{"compound": "tetragonal CsFeTe2", "space_group": "I4/mcm, no. 140", "method": "r²SCAN+rVV10", "elastic shear modulus [GPa]": 12, "elastic modulus (E) [GPa]": 30}
{"compound": "Sc2Ti2C3", "space_group": "C2/m", "method": "r2SCAN", "remark": "the magnetic order is undecided", "net magnetization [μB/atom]": 0.04}
{"compound": "B2AsP", "space_group": "Pna21", "method": "the study of doping limits (r²SCAN, against HSE06's band edges)", "Fermi-level limit for hole doping, measured upward from the top of the valence band [eV]": -1.18, "n-type doping limit below the CBM [eV]": -0.15}
{"compound": "orthorhombic CsNaSbClF6", "space_group": "Cmc21, no. 36", "method": "derived from HSE06, and from the study of self-trapping (r²SCAN, with the carrier's self-interaction removed), with any spin-orbit correction", "calculated energy gap, corrected for any spin-orbit coupling, minus the depth of the self-trapped electron state below the CBM [eV]": 2.37}
{"compound": "Ti2Mn3Ge", "space_group": "P63/mmc", "method": "r2SCAN", "crystal density [g cm⁻³]": 6.51, "energy relative to the most stable decomposition products [meV/atom]": 59, "atomization energy per atom [eV per atom]": 4.11, "density of states at the Fermi energy [per eV per atom]": 0.58}
{"compound": "rhombohedral K2NbSe2", "space_group": "R3m, no. 160", "system": "(0001)-oriented surface", "method": "r²SCAN+rVV10", "E_surf [J/m^2]": 0.38}
{"compound": "tetragonal ordered In0.2Ga0.8N", "space_group": "I-4, no. 82", "method": "r2SCAN", "bulk elastic modulus [GPa]": 183}
{"compound": "hexagonal Hf3B2Te", "space_group": "P63/mmc, no. 194", "method": "r2SCAN", "crystal density [g cm⁻³]": 11.10, "energy relative to the most stable decomposition products [meV/atom]": 89, "atomization energy per atom [eV per atom]": 6.38, "density of states at the Fermi energy [per eV per atom]": 0.25}